| formula | space group | case | theory | remark | result |
|---|---|---|---|---|---|
| ZB gallium arsenide | - | complex formed by a Ga vacancy and an As-on-Ga antisite, in its lowest form at each charge | DD-r2SCAN | - | relaxation volume (charge -1, Fermi level at the valence band top) -13.2 Å³; relaxation volume (charge -1, Fermi level at the conduction band bottom) -31.5 Å³; slope of the formation energy with tensile biaxial strain in the (001) plane (charge -1, Fermi level at the valence band top, minimum over orientations) 70 meV/%; slope of the formation energy with tensile biaxial strain in the (001) plane (charge -1, Fermi level at the valence band top, maximum over orientations) 71 meV/%; slope of the formation energy with tensile strain under uniaxial stress along [110] (charge -1, Fermi level at the valence band top, minimum over orientations) 28 meV/%; slope of the formation energy with tensile strain under uniaxial stress along [110] (charge -1, Fermi level at the valence band top, maximum over orientations) 42 meV/% |
| Si(nPr)(OMe)3 adsorbed on amorphous Si3N4 with 4.3 NH2 and 4.3 NH per nm² | - | coverage 0.43 per nm², intact | r2SCAN+rVV10 | one small patch, and a learned potential made the glass; the surface is metastable, as it has a lower form | shortest hydrogen bond (N-H···O, from the surface's H to the acceptor) 2.03 Å; largest change in Si-O bond length on adsorption 0.022 Å |
| baddeleyite (zirconia) | - | interstitial O, in its lowest form at each charge | HSE06 hybrid DFT | not checked against measurements | change in formation energy at a hydrostatic volume change of -1.5% (charge 0) 63 meV; change in formation energy at a hydrostatic volume change of +1.5% (charge 0) -57 meV; change in formation energy at -2% biaxial strain in the (001) plane (charge 0) 94 meV; change in formation energy at +2% biaxial strain in the (001) plane (charge 0) -90 meV; change in formation energy at -1% strain under uniaxial stress along [100] (charge 0) 4 meV; change in formation energy at +1% strain under uniaxial stress along [100] (charge 0) -5 meV |
| PdLi | P6̄m2 | - | r2SCAN + Boltzmann transport | this method missed its lab check | phonon-limited resistivity at 295 K (along a) 2.28 μΩ cm; phonon-limited resistivity at 295 K (along c) 9.45 μΩ cm; phonon-limited resistivity at 295 K (averaged over directions) 3.05 μΩ cm |
| baddeleyite-type (P21/c) HfO₂ with Si substituting 6.25% of the cations and uncompensated vacancies on 1.56% of the O sites | - | stress-free, one quasi-random Hf30Si2O63 cell | r2SCAN+rVV10 | - | density 9.795 g/cm³; effective polar phonon frequency 345 cm-1 |
| P42/nmc tetragonal HfO₂:(Al,F), Al on 6.25% of cation sites, F on 3.12% of anion sites | - | stress-free, one quasi-random Hf30Al2O62F2 cell | r2SCAN meta-GGA | the same calculation in r2SCAN+rVV10 missed its lab check | energy relative to the polar Pca21 phase 39.3 meV per formula unit |
| gas-phase reaction SiCl3(NCO) → SiCl3 + NCO | - | - | ωB97M(2)//PBE0-D3(BJ) | not checked against measurements | bond dissociation enthalpy at 298 K 500.9 kJ/mol |
| the aqueous cleavage of the Hf-N bond of Hf(OH)3-NHHf(OH)3 (a cluster model of the oxidised surface of a nitride of Hf) by water | - | 3 further explicit waters, in pure water, hydrolysis | r2SCAN-D4/SMD//B3LYP-D4 | this method missed its lab check; includes the metal's uptake of water; the metal may hold too few waters; forms with a further bridge, which can be much lower, were left out | Gibbs energy of the reactant complex relative to the separated reactants (25 °C) -145.7 kJ/mol; Gibbs energy of the transition state relative to the separated reactants (Hf-N breaks, 25 °C) -99.9 kJ/mol; Gibbs energy of the product complex relative to the separated reactants (25 °C) -199.3 kJ/mol |